Calculated properties

formula	system	theory	remark	segregation energy from the film's middle (negative if favorable) [eV per In]
a free-standing (-111) film of 6 cation layers cut from monoclinic (P21/c) HfO2	bare, doped with 2 In for Hf and 1 O vacancy per 44 Å² cell, dopants in the outermost cation layer	r2SCAN+rVV10	this method missed its lab check	-1.033